Computed values

Task: estimate the harmonic transition-state theory on rev-vdW-DF2 result for the reaction SiF(CH3)2* → Si(CH3)2* + F* on Pt(111) (remark: this method missed its lab check on barriers).
Answer: log10 of the forward rate constant in s⁻¹ (200 °C) -3.2, log10 of the forward rate constant in s⁻¹ (300 °C) -0.3, log10 of the forward rate constant in s⁻¹ (400 °C) 1.6 and log10 of the backward rate constant in s⁻¹ (300 °C, per site at unit coverages) 11.7

Q: What does PBEsol on r2SCAN geometries give for Sc on Zr's site in ZrN (space group Fm-3m) (remark: not checked against measurements)?
A: The solution energy (against bulk Sc and bulk Zr) is -0.50 eV.

Q: What does rev-vdW-DF2 give for the reaction TaCp(NH)* → TaCpN* + H* on N-terminated ε-TaN(10-11) (remark: the barrier may be too low, as DFT didn't follow the whole path)?
A: The N-H distance in the transition state (breaking bond) is 1.39 Å, the magnitude of the transition state's imaginary frequency (rigid slab) is 1220 cm-1, the net Bader charge on the adsorbate in the transition state is -0.39 e and the zero-point correction to the forward barrier is -0.10 eV.

Q: What does PBEsol on HSE06 geometries give for the point defect Ir_{Al} in α-alumina (space group R-3c) (charge +1, spin 1/2, about C3 symmetry, nucleus: Ir with 6 O at 1.97 to 1.99 Å, part of the defect and with the most spin) (remark: transition-metal guests' couplings missed their lab check; much of the isotropic part may be the PAW potential's error; the PAW potential made test molecules' isotropic parts too large; the orbital term is left out, and may be large; the isotropic part lacks core polarization)?
A: The isotropic ¹⁹³Ir hyperfine coupling a is -45.5 MHz.

Task: estimate the r2SCAN+rVV10 on rev-vdW-DF2 geometries result for an ordered monolayer of the carboxylic acid C12H25NO2 (R-COOH → RCOO* + H*, R = 11-aminoundecyl, H* on a surface anion) on bare AlN(10-10) (remark: this kind of calculation missed its lab check).
Answer: packing density with the lowest energy per molecule (out of 2.59, 3.24 and 4.32) 3.24 molecules/nm²

Q: What does r2SCAN ΔSCF on r2SCAN+rVV10 geometries give for an N atom (bonded to 2 C and Zr) of intact adsorbed Zr(NEtMe)4 on bare (0001)-oriented β-Si3N4 surface (adsorption density 0.67 nm⁻²) (remark: its lab check passed, but had no case like this; the surface is metastable, as it has a lower form; partly dissociated, with a bond stretched by over 18%)?
A: The core-level N 1s binding energy (from the vacuum level of the adsorbate-free surface, calibrated to one measured line) is 403.31 eV, the core-level N 1s binding-energy shift (relative to the substrate's own line) is 0.67 eV, the initial-state part of the N 1s shift (relative to the substrate's own line) is 0.73 eV and the final-state (screening) part of the N 1s shift (relative to the substrate's own line) is -0.06 eV.

Task: estimate the r2SCAN ΔSCF on r2SCAN+rVV10 geometries result for a surface Ga atom (bonded to 3 O, and to Cl of the adsorbate; 0.1 Å below the adsorbate-free surface's top heavy atom; one of 2 alike) beside the adsorbed product of the step TiCl4 → TiCl3* + Cl* on bare (010)-oriented β-Ga2O3 surface (adsorption density 0.73 nm⁻²) (remark: its lab check passed, but had no case like this; the surface is metastable, as it has a lower form; its calibration, in a metal, may not carry over; the product may have lower forms).
Answer: core-level Ga 2p3/2 binding energy (from the vacuum level of the adsorbate-free surface, calibrated to one measured line) 1123.74 eV

Q: What does r2SCAN+rVV10//rev-vdW-DF2 give for the reaction 3/2 ZrSi2(s) + Si2Cl6(g) → 5 Si(s) + 3/2 ZrCl4(g) (remark: this method missed its lab check, putting depositions too far uphill)?
A: The electronic reaction energy is -1.08 eV, the reaction free energy with each gas at 1 bar (200 °C) is -1.53 eV, the reaction free energy with each gas at 1 bar (300 °C) is -1.62 eV and the reaction free energy with each gas at 1 bar (400 °C) is -1.71 eV.